Calculated properties

Within Stillinger-Weber (force field), a Hg₄ZnS₅(112̄0) slab [No. 160] (8.3 Å film) is found to have a surface energy γ of 0.7 J m⁻².
The (010) surface of Ta2O5 [Pmmn] (6.6 Å film) was studied in DFT (PBEsol) (remark: doubtful: it includes the strain energy of another functional's geometry), where its surface energy γ equals 0.9 J m⁻².
a hcp silver(0001) slab (4.7 Å film) was studied in DFT (PBEsol), where its surface energy γ equals 1.0 J m⁻². In the lab, Ag (Fm-3m) shows a mean surface energy of 1.14 J/m² (crystal-vapour).
a Si₂CGe(100) slab [No. 31] (9.9 Å film) was studied in PBE+D3 (remark: doubtful: it includes the strain energy of another functional's geometry), where its surface energy γ equals 0.7 J m⁻².
a PbSnSSe(112̄0) slab [No. 160] (8.4 Å film) was studied in DFT (PBE) (remark: doubtful: it includes the strain energy of another functional's geometry), where its surface energy γ equals 0.2 J m⁻².
Within DFT (PBE), the (110) surface of In [Im-3m] (10.7 Å film) is found to have a surface energy γ of 0.3 J m⁻². When In (I4/mmm) is measured, the mean surface energy is 0.63 J/m² (generally measured just below melting point).
The (110) facet of lithium metasilicate (Li₂SiO₃) [No. 36] (9.3 Å film) was studied in PBEsol+D3 (remark: doubtful: it includes the strain energy of another functional's geometry), where its surface energy γ equals 1.2 J m⁻².
a monoclinic zirconia(010) slab [No. 14] (10.5 Å film) was studied in DFT-LDA (remark: doubtful: it includes the strain energy of another functional's geometry), where its surface energy γ equals 2.6 J m⁻². Measurements on ZrO2 (monoclinic, P21/c) find a mean surface energy of 2.9 J/m² (surface enthalpy, hydrated surface, averaged over facets, calorimetry on nanoparticles).
an IrPtGeSi(010) slab [No. 26] (6.1 Å film) was studied in DFT (PBE) (remark: doubtful: it includes the strain energy of another functional's geometry), where its surface energy γ equals 1.9 J m⁻².
an epsilon-dititanium nitride(001) slab (7.5 Å film) was studied in revPBE, where its surface energy γ equals 2.6 J m⁻².
Within DFT (PBE), a FeB-type YNi(001) slab (10.8 Å film) (remark: doubtful: it includes the strain energy of another functional's geometry) is found to have a surface energy γ of 1.3 J m⁻².
Within DFT (PBEsol), a B2 VMn(110) slab (6.1 Å film) (remark: doubtful: it includes the strain energy of another functional's geometry) is found to have a surface energy γ of 3.5 J m⁻².
Within Tersoff (force field), a Si₃C(112̄0) slab [No. 160] (6.8 Å film) is found to have a surface energy γ of 1.0 J m⁻².
a KMgAs(112̄0) slab [No. 186] (6.7 Å film) was studied in DFT (PBEsol), where its surface energy γ equals 0.5 J m⁻².
Within DFT (PBEsol), an In₂AlN₃(010) slab [No. 44] (20.3 Å film) is found to have a surface energy γ of 1.7 J m⁻².
an A-type yttrium oxide(112̄0) slab (11.0 Å film) was studied in r2SCAN+D3(BJ)-ATM, where its surface energy γ equals 1.8 J m⁻². In the lab, Y2O3 (cubic, Ia-3) shows a mean surface energy of 1.66 J/m² (surface enthalpy).